DFT results

compound	case	functional	remark	result
sublimation Hf2(C7H17N2O)2(OiPr)6(s) → Hf2(C7H17N2O)2(OiPr)6(g) (C7H17N2O has SMILES CN(C)CC([O-])CN(C)C)	hypothetical C2/c molecular crystal with the packing of its Zr counterpart, primitive cell with Z = 4, disorder represented by an ordered model	r2SCAN-D4//rev-vdW-DF2	the same calculation in rev-vdW-DF2 missed its lab check on differences between like compounds	electronic sublimation energy (no vibrational corrections) 162.9 kJ/mol; sublimation enthalpy at 298 K, estimated as the static lattice energy magnitude minus 2RT 157.9 kJ/mol; ΔE_disp (D4 part of the static sublimation energy) 117.0 kJ/mol
sublimation 1/2 Ga2(C5H12N3)2(NMe2)4(s) → GaC9H24N5(g) (C5H12N3 has SMILES CN(C)C(=[N-])N(C)C)	hypothetical P-1 molecular crystal with the packing of its Al counterpart, primitive cell with Z = 2, disorder represented by an ordered model	PBE0-D4//rev-vdW-DF2	the same calculation in rev-vdW-DF2 missed its lab check on differences between like compounds	electronic sublimation energy (no vibrational corrections) 176.7 kJ/mol; sublimation enthalpy at 298 K, estimated as the static lattice energy magnitude minus 2RT 171.8 kJ/mol
solid La(C5H4SiMe3)3 (C5H4SiMe3 has SMILES C[Si](C)(C)c1cc[cH-]c1)	molecular solid, Pbca (No. 61), 8 formula units per unit cell	r2SCAN+rVV10//rev-vdW-DF2	the same calculation in rev-vdW-DF2 missed its lab check on differences between like compounds	electronic sublimation energy (no vibrational corrections) 147.1 kJ/mol; sublimation enthalpy at 298 K, estimated as the static lattice energy magnitude minus 2RT 142.1 kJ/mol
solid Al(C9H15N2)2(Me) (C9H15N2 has SMILES CC(C)(C)NCc1ccc[n-]1)	molecular crystal, sp. gr. P21/c, Z(primitive) = 8	PBE0-D4//rev-vdW-DF2	the same calculation in rev-vdW-DF2 missed its lab check on differences between like compounds	electronic sublimation energy (no vibrational corrections) 119.9 kJ/mol; sublimation enthalpy at 298 K, estimated as the static lattice energy magnitude minus 2RT 114.9 kJ/mol; ΔE_disp (D4 part of the static sublimation energy) 124.9 kJ/mol
solid Nd(C2H12B2N)3(thf) (C2H12B2N has SMILES [BH3-][N+]([BH3-])(C)C)	molecular crystal, space group Pca21, 8 formula units per primitive cell, an ordered model of a disordered crystal	r2SCAN+rVV10//rev-vdW-DF2	the same calculation in rev-vdW-DF2 missed its lab check on differences between like compounds	electronic sublimation energy (no vibrational corrections) 134.6 kJ/mol; sublimation enthalpy at 298 K, estimated as the static lattice energy magnitude minus 2RT 129.7 kJ/mol
solid Fe(C7H6N)(C5H5) (C7H6N has SMILES N#CC[c-]1cccc1)	molecular crystal, sp. gr. P21/c, Z(primitive) = 4	rev-vdW-DF2	this method missed its lab check on differences between like compounds; this functional's sublimation energies depend on the pseudopotentials	electronic sublimation energy (no vibrational corrections) 106.1 kJ/mol; molar enthalpy of sublimation at T = 298 K 100.5 kJ/mol; rigid-molecule static sublimation energy (in-crystal molecular geometry) 113.3 kJ/mol; conformational energy change from the in-crystal to the relaxed gas-phase geometry -7.3 kJ/mol
solid Ti(iPr-amd)(C5Me5)(Et)	molecular crystal, sp. gr. P21/c, Z(primitive) = 8	PBE0-D4//rev-vdW-DF2	the same calculation in rev-vdW-DF2 missed its lab check on differences between like compounds	electronic sublimation energy (no vibrational corrections) 100.2 kJ/mol; sublimation enthalpy at 298 K, estimated as the static lattice energy magnitude minus 2RT 95.3 kJ/mol; ΔE_disp (D4 part of the static sublimation energy) 118.1 kJ/mol
solid Fe(C9H10BN6)2 (C9H10BN6 has SMILES c1cnn([BH-](n2cccn2)n2cccn2)c1)	molecular crystal, sp. gr. P42/ncm, Z(primitive) = 4	PBE0-D4//rev-vdW-DF2	the same calculation in rev-vdW-DF2 missed its lab check on differences between like compounds	electronic sublimation energy (no vibrational corrections) 138.0 kJ/mol; molar enthalpy of sublimation at T = 298 K 134.1 kJ/mol; ΔE_disp (D4 part of the static sublimation energy) 163.9 kJ/mol
solid CaMg(hmds)4	molecular crystal, sp. gr. P-1, Z_prim = 2, one ordered configuration of the disordered crystal	r2SCAN+rVV10//rev-vdW-DF2	the same calculation in rev-vdW-DF2 missed its lab check on differences between like compounds	electronic sublimation energy (no vibrational corrections) 172.3 kJ/mol; sublimation enthalpy at 298 K, estimated as the static lattice energy magnitude minus 2RT 167.4 kJ/mol
solid Ru(C15H19)2 (C15H19 has SMILES CC(C)c1c[c-](C(C)C)c2ccccc12)	molecular crystal, space group P21/c, 4 formula units per primitive cell, hypothetical packing copied from the Fe analogue	r2SCAN-D4//rev-vdW-DF2	the same calculation in rev-vdW-DF2 missed its lab check on differences between like compounds	electronic sublimation energy (no vibrational corrections) 129.4 kJ/mol; sublimation enthalpy at 298 K, estimated as the static lattice energy magnitude minus 2RT 124.5 kJ/mol; ΔE_disp (D4 part of the static sublimation energy) 98.7 kJ/mol
solid Dy(C5Me5)2(C5HMe4) (C5HMe4 has SMILES Cc1c(C)c(C)[cH-]c1C)	molecular crystal, sp. gr. P-1, Z(primitive) = 4	rev-vdW-DF2	this method missed its lab check on differences between like compounds; this functional's sublimation energies depend on the pseudopotentials	electronic sublimation energy (no vibrational corrections) 158.8 kJ/mol; sublimation enthalpy at 298 K, estimated as the static lattice energy magnitude minus 2RT 153.8 kJ/mol; rigid-molecule static sublimation energy (in-crystal molecular geometry) 167.6 kJ/mol; conformational energy change from the in-crystal to the relaxed gas-phase geometry -8.8 kJ/mol
the sublimation Cu2(C6H6F9O3P)4(O2CCF3)2(s) → Cu2(C6H6F9O3P)4(O2CCF3)2(g) (C6H6F9O3P has SMILES FC(F)(F)COP(OCC(F)(F)F)OCC(F)(F)F)	molecular crystal, space group P21/c, 2 formula units per primitive cell, an ordered model of a disordered crystal	rev-vdW-DF2	this method missed its lab check on differences between like compounds; this functional's sublimation energies depend on the pseudopotentials	electronic sublimation energy (no vibrational corrections) 225.5 kJ/mol; molar enthalpy of sublimation at T = 298 K 219.7 kJ/mol; rigid-molecule static sublimation energy (in-crystal molecular geometry) 281.8 kJ/mol; conformational energy change from the in-crystal to the relaxed gas-phase geometry -56.2 kJ/mol
solid Dy(C12H26N5)(C5H5)2 (C12H26N5 has SMILES CC(C)N=C(N=C(N(C)C)N(C)C)[N-]C(C)C)	molecular crystal, sp. gr. P-1, Z(primitive) = 2	PBE0-D4//rev-vdW-DF2	the same calculation in rev-vdW-DF2 missed its lab check on differences between like compounds	electronic sublimation energy (no vibrational corrections) 123.0 kJ/mol; sublimation enthalpy at 298 K, estimated as the static lattice energy magnitude minus 2RT 118.0 kJ/mol; ΔE_disp (D4 part of the static sublimation energy) 143.6 kJ/mol
solid Fe(C16H28P)2 (C16H28P has SMILES CCCc1[p-]c(CCC)c(CCC)c1CCC)	molecular crystal, sp. gr. P21/c, Z_prim = 4, one ordered configuration of the disordered crystal	r2SCAN-D4//rev-vdW-DF2	the same calculation in rev-vdW-DF2 missed its lab check on differences between like compounds	electronic sublimation energy (no vibrational corrections) 154.3 kJ/mol; sublimation enthalpy at 298 K, estimated as the static lattice energy magnitude minus 2RT 149.3 kJ/mol; ΔE_disp (D4 part of the static sublimation energy) 116.1 kJ/mol
solid C6H18AsCl2NSi2 (SMILES C[Si](C)(C)N([As](Cl)Cl)[Si](C)(C)C)	molecular crystal, sp. gr. P-1, Z(primitive) = 2	rev-vdW-DF2	this method missed its lab check on differences between like compounds; this functional's sublimation energies depend on the pseudopotentials	electronic sublimation energy (no vibrational corrections) 98.3 kJ/mol; molar enthalpy of sublimation at T = 298 K 94.6 kJ/mol; rigid-molecule static sublimation energy (in-crystal molecular geometry) 103.7 kJ/mol; conformational energy change from the in-crystal to the relaxed gas-phase geometry -5.5 kJ/mol
solid Zr(C11H19O2)4 (C11H19O2 has SMILES CC(C)C(=O)C=C([O-])CC(C)(C)C)	molecular crystal, space group C2/c, 2 formula units per primitive cell, hypothetical packing copied from the Hf analogue	r2SCAN+rVV10//rev-vdW-DF2	the same calculation in rev-vdW-DF2 missed its lab check on differences between like compounds	electronic sublimation energy (no vibrational corrections) 206.4 kJ/mol; molar enthalpy of sublimation at T = 298 K 204.4 kJ/mol
sublimation Zn4(C5H9O)4(Et)4(s) → Zn4(C5H9O)4(Et)4(g) (C5H9O has SMILES [O-]CC1CCC1)	molecular crystal, sp. gr. I41/a, Z(primitive) = 2	rev-vdW-DF2	this method missed its lab check on differences between like compounds; this functional's sublimation energies depend on the pseudopotentials	electronic sublimation energy (no vibrational corrections) 197.2 kJ/mol; molar enthalpy of sublimation at T = 298 K 193.7 kJ/mol; rigid-molecule static sublimation energy (in-crystal molecular geometry) 217.5 kJ/mol; conformational energy change from the in-crystal to the relaxed gas-phase geometry -20.3 kJ/mol
solid Sc(C13H28N3)(C5H5)2 (C13H28N3 has SMILES CC(C)N=C([N-]C(C)C)N(C(C)C)C(C)C)	molecular crystal, P21/c symmetry, primitive-cell Z = 4, hypothetical structure with the Y analogue as template	PBE0-D4//rev-vdW-DF2	the same calculation in rev-vdW-DF2 missed its lab check on differences between like compounds	electronic sublimation energy (no vibrational corrections) 117.4 kJ/mol; sublimation enthalpy at 298 K, estimated as the static lattice energy magnitude minus 2RT 112.4 kJ/mol; ΔE_disp (D4 part of the static sublimation energy) 134.5 kJ/mol
solid La(bipy)(hfac)3	molecular crystal, space group P-1, 4 formula units per primitive cell, hypothetical packing copied from the Tb analogue, an ordered model of a disordered crystal	r2SCAN+rVV10//rev-vdW-DF2	the same calculation in rev-vdW-DF2 missed its lab check on differences between like compounds	electronic sublimation energy (no vibrational corrections) 204.1 kJ/mol; sublimation enthalpy at 298 K, estimated as the static lattice energy magnitude minus 2RT 199.1 kJ/mol
solid Ga(C13H25N2)(C4H9)2 (C13H25N2 has SMILES CC(=CC(C)=NC(C)(C)C)[N-]C(C)(C)C, C4H9 has SMILES [CH2-]C(C)C)	molecular crystal, P21/c symmetry, primitive-cell Z = 4, hypothetical structure with the Al analogue as template	rev-vdW-DF2	this method missed its lab check on differences between like compounds; this functional's sublimation energies depend on the pseudopotentials	electronic sublimation energy (no vibrational corrections) 135.8 kJ/mol; sublimation enthalpy at 298 K, estimated as the static lattice energy magnitude minus 2RT 130.8 kJ/mol; rigid-molecule static sublimation energy (in-crystal molecular geometry) 140.3 kJ/mol; conformational energy change from the in-crystal to the relaxed gas-phase geometry -4.5 kJ/mol
solid Fe(C8H9O2)2 (C8H9O2 has SMILES CCOC([O-])=C1C=CC=C1)	molecular crystal, sp. gr. P21/c, Z(primitive) = 4	r2SCAN-D4//rev-vdW-DF2	the same calculation in rev-vdW-DF2 missed its lab check on differences between like compounds	electronic sublimation energy (no vibrational corrections) 114.2 kJ/mol; sublimation enthalpy at 298 K, estimated as the static lattice energy magnitude minus 2RT 109.3 kJ/mol; ΔE_disp (D4 part of the static sublimation energy) 69.9 kJ/mol
solid Ti(C16H29Si)(C7H7) (C16H29Si has SMILES Cc1c(C(C)C)c(C(C)C)c(C)[c-]1[Si](C)(C)C, C7H7 has SMILES C1=CC=C[CH-]C=C1)	molecular crystal, space group Cmce, 4 formula units per primitive cell, hypothetical packing copied from the Zr analogue	rev-vdW-DF2	this method missed its lab check on differences between like compounds; this functional's sublimation energies depend on the pseudopotentials	electronic sublimation energy (no vibrational corrections) 136.0 kJ/mol; sublimation enthalpy at 298 K, estimated as the static lattice energy magnitude minus 2RT 131.1 kJ/mol; rigid-molecule static sublimation energy (in-crystal molecular geometry) 141.9 kJ/mol; conformational energy change from the in-crystal to the relaxed gas-phase geometry -5.8 kJ/mol
the sublimation 1/3 Cu3(C5BrF6N2)3(s) → CuBrC5F6N2(g) (C5BrF6N2 has SMILES FC(F)(F)c1n[n-]c(C(F)(F)F)c1Br)	molecular crystal, space group P21/c, 8 formula units per primitive cell, an ordered model of a disordered crystal	rev-vdW-DF2	this method missed its lab check on differences between like compounds; this functional's sublimation energies depend on the pseudopotentials	electronic sublimation energy (no vibrational corrections) 300.8 kJ/mol; sublimation enthalpy at 298 K, estimated as the static lattice energy magnitude minus 2RT 295.8 kJ/mol
solid Ti(C13H19)2 (C13H19 has SMILES C=C(C)[CH-]C1=CCC2CC1C2(C)C)	molecular crystal, P212121, Z = 8 (primitive cell)	rev-vdW-DF2	this method missed its lab check on differences between like compounds; this functional's sublimation energies depend on the pseudopotentials	electronic sublimation energy (no vibrational corrections) 138.1 kJ/mol; sublimation enthalpy at 298 K, estimated as the static lattice energy magnitude minus 2RT 133.2 kJ/mol; rigid-molecule static sublimation energy (in-crystal molecular geometry) 141.9 kJ/mol; conformational energy change from the in-crystal to the relaxed gas-phase geometry -3.7 kJ/mol
solid C6H14S2Te (SMILES CC(C)S[Te]SC(C)C)	molecular crystal, sp. gr. P-1, Z(primitive) = 2	rev-vdW-DF2	this method missed its lab check on differences between like compounds; this functional's sublimation energies depend on the pseudopotentials	electronic sublimation energy (no vibrational corrections) 110.6 kJ/mol; molar enthalpy of sublimation at T = 298 K 106.4 kJ/mol; rigid-molecule static sublimation energy (in-crystal molecular geometry) 124.2 kJ/mol; conformational energy change from the in-crystal to the relaxed gas-phase geometry -13.5 kJ/mol
solid B3N3Cl6 (SMILES ClB1N(Cl)B(Cl)N(Cl)B(Cl)N1Cl)	molecular crystal, space group R3, 1 formula unit per primitive cell	rev-vdW-DF2	this method missed its lab check on differences between like compounds; this functional's sublimation energies depend on the pseudopotentials	electronic sublimation energy (no vibrational corrections) 107.7 kJ/mol; molar enthalpy of sublimation at T = 298 K 103.0 kJ/mol; rigid-molecule static sublimation energy (in-crystal molecular geometry) 108.1 kJ/mol; conformational energy change from the in-crystal to the relaxed gas-phase geometry -0.4 kJ/mol
bulk solid Fe(C11H16N)2	molecular crystal, P21212, Z = 2 (primitive cell)	r2SCAN-D4//rev-vdW-DF2	the same calculation in rev-vdW-DF2 missed its lab check on differences between like compounds	electronic sublimation energy (no vibrational corrections) 118.8 kJ/mol; molar enthalpy of sublimation at T = 298 K 115.3 kJ/mol; ΔE_disp (D4 part of the static sublimation energy) 83.3 kJ/mol
solid Ir(thd)3	molecular crystal, space group C2/c, 4 formula units per primitive cell, hypothetical packing copied from the Sc analogue, an ordered model of a disordered crystal	PBE0-D4//rev-vdW-DF2	the same calculation in rev-vdW-DF2 missed its lab check on differences between like compounds	electronic sublimation energy (no vibrational corrections) 117.9 kJ/mol; sublimation enthalpy at 298 K, estimated as the static lattice energy magnitude minus 2RT 113.0 kJ/mol; ΔE_disp (D4 part of the static sublimation energy) 166.2 kJ/mol
solid Ca(dme)(C5H5)2	molecular crystal, space group Fdd2, 2 formula units per primitive cell	r2SCAN+rVV10//rev-vdW-DF2	the same calculation in rev-vdW-DF2 missed its lab check on differences between like compounds	electronic sublimation energy (no vibrational corrections) 143.4 kJ/mol; molar enthalpy of sublimation at T = 298 K 137.2 kJ/mol
crystalline W(tBuC5H4)2Cl2	molecular crystal, space group P21, hypothetical packing copied from the Mo analogue	PBE0-D4//rev-vdW-DF2	the same calculation in rev-vdW-DF2 missed its lab check on differences between like compounds	electronic sublimation energy (no vibrational corrections) 131.2 kJ/mol; molar enthalpy of sublimation at T = 298 K 126.0 kJ/mol; ΔE_disp (D4 part of the static sublimation energy) 122.1 kJ/mol
solid Fe(C6H6O)(CO)3 (C6H6O has SMILES C=c1ccoc1=C)	molecular crystal, sp. gr. P2/c, Z(primitive) = 4	rev-vdW-DF2	this method missed its lab check on differences between like compounds; this functional's sublimation energies depend on the pseudopotentials	electronic sublimation energy (no vibrational corrections) 80.6 kJ/mol; molar enthalpy of sublimation at T = 298 K 75.2 kJ/mol; rigid-molecule static sublimation energy (in-crystal molecular geometry) 81.5 kJ/mol; conformational energy change from the in-crystal to the relaxed gas-phase geometry -0.9 kJ/mol
bulk solid Y(C17H29)(C8H8)	molecular crystal, sp. gr. P21/c, Z(primitive) = 4	r2SCAN+rVV10//rev-vdW-DF2	the same calculation in rev-vdW-DF2 missed its lab check on differences between like compounds	electronic sublimation energy (no vibrational corrections) 141.9 kJ/mol; sublimation enthalpy at 298 K, estimated as the static lattice energy magnitude minus 2RT 137.0 kJ/mol